formula	case	functional	remark	log10 of the ratio of the uptake rate on Ru(0001) to that on SiO2 at 150 °C
bare Ru(0001) versus amorphous SiO2 with 4.1 OH per nm²	initial uptake of tricarbonyl(trimethylenemethane)ruthenium with no inhibitor, precursor at 10 Pa	transition-state theory on r2SCAN+rVV10 (no better than guessing on published processes)	this method missed its lab check on sticking probabilities; first steps on ideal surfaces, not a film's selectivity; one patch of a glass that a learned potential made; the reference surface relaxed to a lower form; the slab has a lower form; this approach missed its lab check on selectivity; uptake on Ru(0001) may be too high	7.6